First-principles data

r2SCAN on r2SCAN+rVV10 geometries gives a free-standing (-111) film of 6 cation layers cut from monoclinic (P21/c) HfO2 (bare, doped with 2 N for O and 1 O vacancy per 44 Å² cell, dopants in the middle layers) (remark: not checked against measurements) an energy of solution of nitrogen from NH3, releasing H2O of 3.322 eV per N and an abs. change in face-to-face E_vac offset (doped vs. undoped) of 0.31 eV.